DFT-HSE06 predicts that a Hg_{C} center in cubic diamond (C) (ground-state structure at each charge state q) has a ΔE_form at ε_vol = -1.5% (hydrostatic), q = +1, E_F at VBM of 720 meV, a ΔE_form at ε_vol = +1.5% (hydrostatic), q = +1, E_F at VBM of -702 meV, a formation energy shift for q = +1 at E_F = E_V under -2% in-plane biaxial strain on (001), energetically preferred orientation of 1837 meV, a formation energy shift for q = +1 at E_F = E_V under +2% in-plane biaxial strain on (001), energetically preferred orientation of -1392 meV, a ΔE_form (-1% strain, uniaxial stress ∥ [110], q = +1, E_F at VBM, most stable orientation) of 465 meV and a ΔE_form (+1% strain, uniaxial stress ∥ [110], q = +1, E_F at VBM, most stable orientation) of -350 meV.